trigonal HfTi2Te6 (space group P-31m, no. 162) (-3% biaxial strain in the (0001) plane) was studied in r²SCAN+D3(BJ), where its relative change in the (0001) interplanar spacing equals 2.800 %.
In5Ga2P5As2 (space group R3m) (-0.75% biaxial strain in the (0001) plane) was studied in DFT-HSE06, where its relative change in the (0001) interplanar spacing equals 0.402 %.
Within DFT-r2SCAN, rhombohedral Ir4NiSi2 (space group R-3m, no. 166) (+1.5% biaxial strain in the (0001) plane) is found to have a relative change in the (0001) interplanar spacing of -1.175 %.
trigonal Ta2Nb2CN (space group P3m1, no. 156) (-2% biaxial strain in the (0001) plane) was studied in DFT-r2SCAN, where its relative change in the (0001) interplanar spacing equals 1.568 %.